HSEsol gives the (010) surface of ScZr5Rh6 (space group Cmmm) (13.8 Å film) (remark: doubtful: it includes the strain energy of another functional's geometry) a surface energy γ of 1.6 J/m2.
PET-OMat-S (machine-learned potential) gives ScPd2Ga(10-10) (space group P63/mmc, hexagonal) (7.4 Å film) a surface energy γ of 1.5 J/m2.
r²SCAN+D3(BJ)-ATM+SOC gives La6GeTe3S2(0 1 0) (space group C2/m, monoclinic) (19.3 Å film) (remark: doubtful: it includes the strain energy of another functional's geometry) a surface energy γ of 0.9 J/m2.
r2SCAN meta-GGA predicts that the (010) surface of MgCd3Te4 (space group Cm) (6.9 Å film) has a surface energy γ of 0.3 J/m2.
DFT (PBEsol) predicts that Sc5CO5(1 0 0) (space group C2/m, monoclinic) (4.7 Å film) has a surface energy γ of 2.6 J/m2.
r2SCAN meta-GGA gives Nb8Au(1 1 0) (space group I4/mmm, tetragonal) (6.8 Å film) a surface energy γ of 2.7 J/m2.
DFT-LDA predicts that PtPd2Te6(10-10) (space group R-3, rhombohedral) (8.1 Å film) (remark: doubtful: it includes the strain energy of another functional's geometry) has a surface energy γ of 1.0 J/m2.
DFT (PBEsol) predicts that the (010) surface of Bi2InS4I (space group C2/m) (3.9 Å film) has a surface energy γ of 0.2 J/m2.
optB88-vdW predicts that Fe5CoPt4(1 1 0) (space group Pmmm, orthorhombic) (4.3 Å film) (remark: doubtful: it includes the strain energy of another functional's geometry) has a surface energy γ of 2.1 J/m2.
DFT (PBEsol) gives the (11-20) surface of LiLa2TaO6 (space group R-3) (8.5 Å film) (remark: doubtful: the cells may differ in a second way, such as a distortion that only some of them made, so their differences needn't come from the stated change) a surface energy γ of 1.0 J/m2.
r2SCAN meta-GGA gives SrIrSi(0 0 1) (space group P213, cubic) (12.9 Å film) a surface energy γ of 1.1 J/m2.
AM05 predicts that TlTaSe3(0 0 1) (space group Pnma, orthorhombic) (14.7 Å film) (remark: doubtful: it includes the strain energy of another functional's geometry) has a surface energy γ of 0.1 J/m2.
HSE06 hybrid DFT predicts that Ti2NbB4(0 1 0) (space group Immm, orthorhombic) (8.1 Å film) (remark: doubtful: it includes the strain energy of another functional's geometry) has a surface energy γ of 4.1 J/m2.
r2SCAN meta-GGA gives Rh2Pt(1 0 0) (space group I4/mmm, tetragonal) (4.1 Å film) a surface energy γ of 2.4 J/m2.
SevenNet-0 (machine-learned potential) predicts that BaMn2Ge2(1 0 1) (space group I4/mmm, tetragonal) (3.8 Å film) has a surface energy γ of 0.8 J/m2.
r2SCAN meta-GGA gives BaSr2O3(1 0 0) (space group Immm, orthorhombic) (9.2 Å film) a surface energy γ of 1.2 J/m2.